Pd3 V1 in I4/mmm, No. 139; r2SCAN meta-GGA; states at the Fermi level per eV per atom of its element (V 3d): 2.31; states at the Fermi level per eV per atom of its element (Pd 4d): 0.42
Co1 La1 Rh1 Sn2 in P4/nmm, No. 129; r2SCAN meta-GGA; states at the Fermi level per eV per atom of its element (La 5d): 0.57; states at the Fermi level per eV per atom of its element (La 4f): 0.068; states at the Fermi level per eV per atom of its element (Co 3d): 0.77; states at the Fermi level per eV per atom of its element (Rh 4d): 0.41; states at the Fermi level per eV per atom of its element (Sn 5s): 0.023; states at the Fermi level per eV per atom of its element (Sn 5p): 0.27
Ir1 Pd2 V1 in Ama2, No. 40; r2SCAN meta-GGA; states at the Fermi level per eV per atom of its element (V 3d): 1.25; states at the Fermi level per eV per atom of its element (Ir 5d): 0.89; states at the Fermi level per eV per atom of its element (Pd 4d): 0.58
Pt1 Si2 Y1 in Immm, No. 71; r2SCAN meta-GGA; states at the Fermi level per eV per atom of its element (Y 4d): 0.33; states at the Fermi level per eV per atom of its element (Pt 5d): 0.10; states at the Fermi level per eV per atom of its element (Si 3p): 0.15
Ni2RhIr2 in C2/m; r2SCAN meta-GGA; states at the Fermi level per eV per atom of its element (Ni 3d): 1.19; states at the Fermi level per eV per atom of its element (Rh 4d): 0.98; states at the Fermi level per eV per atom of its element (Ir 5d): 0.88
B1 Pt1 Rh3 in C2/m, No. 12; r2SCAN meta-GGA; states at the Fermi level per eV per atom of its element (Rh 4d): 1.09; states at the Fermi level per eV per atom of its element (Pt 5d): 0.95; states at the Fermi level per eV per atom of its element (B 2p): 0.080
IrAg2Zn8 in Immm; r2SCAN meta-GGA; states at the Fermi level per eV per atom of its element (Ir 5d): 0.47; states at the Fermi level per eV per atom of its element (Ag 4d): 0.030; states at the Fermi level per eV per atom of its element (Zn 3d): 0.005
Pt2 Ru3 V3 in Pmmm, No. 47; r2SCAN meta-GGA; states at the Fermi level per eV per atom of its element (V 3d): 0.74; states at the Fermi level per eV per atom of its element (Ru 4d): 0.57; states at the Fermi level per eV per atom of its element (Pt 5d): 0.18
Cu7 Zr2 in C2/m, No. 12; r2SCAN meta-GGA; states at the Fermi level per eV per atom of its element (Zr 4d): 1.35; states at the Fermi level per eV per atom of its element (Cu 3d): 0.17
Ba3 Pd2 in R3̄c, No. 167; r2SCAN meta-GGA; states at the Fermi level per eV per atom of its element (Ba 5d): 0.53; states at the Fermi level per eV per atom of its element (Pd 4d): 0.043
Cu1 Mg1 Pt2 in P4/mmm, No. 123; r2SCAN meta-GGA; states at the Fermi level per eV per atom of its element (Pt 5d): 0.36; states at the Fermi level per eV per atom of its element (Cu 3d): 0.19
Bi1 Pt5 Si1 in P4/mmm, No. 123; r2SCAN meta-GGA; states at the Fermi level per eV per atom of its element (Pt 5d): 0.39; states at the Fermi level per eV per atom of its element (Si 3p): 0.057; states at the Fermi level per eV per atom of its element (Bi 6s): 0.13; states at the Fermi level per eV per atom of its element (Bi 6p): 0.49
HfZrTiNi4As4 in Pm; r2SCAN meta-GGA; states at the Fermi level per eV per atom of its element (Hf 5d): 0.26; states at the Fermi level per eV per atom of its element (Zr 4d): 0.29; states at the Fermi level per eV per atom of its element (Ti 3d): 0.52; states at the Fermi level per eV per atom of its element (Ni 3d): 0.19; states at the Fermi level per eV per atom of its element (As 4s): 0.005; states at the Fermi level per eV per atom of its element (As 4p): 0.065
Cr1 Nb2 Te6 in P1̄, No. 2; r2SCAN+rVV10; states at the Fermi level per eV per atom of its element (Nb 4d): 0.85; states at the Fermi level per eV per atom of its element (Cr 3d): 0.19; states at the Fermi level per eV per atom of its element (Te 5s): 0.005; states at the Fermi level per eV per atom of its element (Te 5p): 0.21
Al5 Mn1 Ni2 Ti2 in P4/mbm, No. 127; r2SCAN meta-GGA; states at the Fermi level per eV per atom of its element (Ti 3d): 1.03; states at the Fermi level per eV per atom of its element (Mn 3d): 0.59; states at the Fermi level per eV per atom of its element (Ni 3d): 0.35; states at the Fermi level per eV per atom of its element (Al 3p): 0.16
Mn1 Si2 Y1 in Pnma, No. 62; r2SCAN meta-GGA; states at the Fermi level per eV per atom of its element (Y 4d): 0.60; states at the Fermi level per eV per atom of its element (Mn 3d): 0.99; states at the Fermi level per eV per atom of its element (Si 3p): 0.19